First-principles data

| formula | symmetry | system | functional | remark | result |
|---|---|---|---|---|---|
| NbNiPt intermetallic | C2/c, no. 15 | ε_biax = +4.5% in the (001) plane, all other strains zero | DFT-r2SCAN | - | density of states N(E) averaged over approximately EF ± 0.2 eV 0.734 states/eV per atom; elastic strain energy 89.44 meV per atom; mean in-plane stress σ∥ (positive = tensile) 19.44 GPa |
| AgCNS | C2/c | - | DFT-HSE06 | - | theoretical Eg^dir 3.922 eV |
| GaAl5PAs5 | P3m1, no. 156 | +2.4% (0001) biaxial strain | DFT-PBEsol | without LO-TO splitting | top zone-centre optical mode 424 cm^-1 |
| ZrAgGa intermetallic | I4mm, no. 107 | - | DFT-PBEsol | - | lowest ω_opt(Γ) (< 0 if imaginary) 110.8 cm^-1; ρab (phonon-limited, 300 K) 13.76 μΩ·cm; phonon resistivity ρph parallel to c at room temperature 21.29 μΩ·cm; electron-phonon mass enhancement parameter λ 0.235; average distance an electron travels between collisions at room temperature 11.09 nm |
| magnesium cyanamide | R-3m, no. 166 | - | DFT-PBEsol | - | lowest ω_opt(Γ) (< 0 if imaginary) 256.4 cm^-1; average lattice thermal conductivity at room temperature 23.97 W/mK; κL perpendicular to c at room temperature 22.63 W/mK; lattice thermal conductivity κL along c at room temperature 26.65 W/mK; mean κ_lat of the monoisotopic crystal at room temperature 24.71 W/mK |
| Sn2GeSi | Pmm2, no. 25 | under uniaxial strain of -0.75% in the [010] direction | DFT-PBEsol | - | volume 27.6 A^3/atom |
| Cu2InAlSe4 | I-42m | - | DFT-HSE06 | - | theoretical energy gap 1.20 eV |
| MgTi2Mo intermetallic | P4/mmm, no. 123 | - | optB88-vdW | - | volume 17.6 A^3/atom |
| CsAcF4 (cesium actinium fluoride) | P4/mmm, no. 123 | under uniaxial strain of +1% in the [001] direction | DFT-r2SCAN | - | volume 21.2 A^3/atom |
| Na4BaBi2 | R-3m | - | DFT-PBEsol | - | K0 22 GPa |
| Zr3Pb | P63/mmc | - | DFT-PBEsol | doubtful: the cell is unstable against strain in DFT | single-crystal elastic constant C11 24.46 GPa; single-crystal elastic constant C12 218.7 GPa; single-crystal elastic constant C13 70.54 GPa; single-crystal elastic constant C33 185.3 GPa; single-crystal elastic constant C44 23.61 GPa |
| Hf2SnSb3 (hafnium tin antimonide) | P-4m2, no. 115 | +2.25% (100) biaxial strain | PET-OMAD-S (machine-learned potential) | without LO-TO splitting | top zone-centre optical mode 195 cm^-1 |
| CaAu2Al intermetallic | P63/mmc, no. 194 | - | PET-OMat-S (machine-learned potential) | without LO-TO splitting | top zone-centre optical mode 250 cm^-1 |
| SrRu2GeAs | I4mm, no. 107 | - | HISS | - | theoretical energy gap 0.00 eV |
| SrPbF4 (strontium lead fluoride) | R-3m, no. 166 | - | PBEsol+D3 | - | formation energy from the elements -3.36 eV per atom |
| ZnIn3PTeSe3 | P1, no. 1 | - | BEEF-vdW | - | directionally averaged hole effective mass (harmonic mean) 0.203 m_0; ΔH_mix relative to ZnIn3PTe4 (P1) and ZnIn3PSe4 (P1) 4.189 meV per atom |
| VPd intermetallic | Pmma, no. 51 | - | MACE-MPA-0 (machine-learned potential) | - | Hill shear modulus 47.52 GPa; Hill Young's modulus EH 129.2 GPa; Poisson's ratio (Hill) 0.360; polycrystalline longitudinal sound velocity 4.867 km/s; isotropic aggregate VS 2.278 km/s; elastic-constant Debye temperature TD 314.8 K |
| Ca2MgZn3 intermetallic | R-3m, no. 166 | - | DFT-r2SCAN | - | formation energy from the elements -0.22 eV per atom |
| BeHg2ZnTe4 (beryllium mercury zinc telluride) | R3m, no. 160 | +1.2% (10-10) biaxial strain | MACE-MPA-0 (machine-learned potential) | - | elastic strain energy 1.954 meV per atom; mean in-plane stress σ∥ (positive = tensile) 0.821 GPa |
| CdLa3O (cadmium lanthanum oxide) | Pm-3m, no. 221 | - | vdW-DF2 | without LO-TO splitting | top zone-centre optical mode 307 cm^-1 |
| Li4RaSb2 | R-3m | - | DFT-PBEsol | - | directionally averaged hole effective mass (harmonic mean) 0.321 m_0; Hill shear modulus 23.00 GPa; Hill Young's modulus EH 54.99 GPa; single-crystal elastic constant C11 68.93 GPa; single-crystal elastic constant C12 12.72 GPa |
| Au3Sn intermetallic | Pmmn, no. 59 | - | DFT-r2SCAN | - | volume 19.1 A^3/atom |
| AgAsO3 | C2/m | - | r²SCAN50 | - | theoretical energy gap 5.23 eV |
| Ta2NbC2Si | I4mm | - | HISS | - | theoretical energy gap 0.00 eV |